Calculated properties

With r²SCAN, we obtain for NiPd₈In₃ (space group No. 69) a density of 11.07 g/cm³, an energy above competing phases of 37 meV/atom, a cohesive energy of 4.16 eV/atom and a states at Fermi level of 0.45 per eV per atom.
With r2SCAN+rVV10, we obtain for Al₂SnAs₂ (space group No. 160) a density of 4.29 g/cm³, an energy above competing phases of 112 meV/atom, a cohesive energy of 3.79 eV/atom and a states at Fermi level of 0.10 per eV per atom.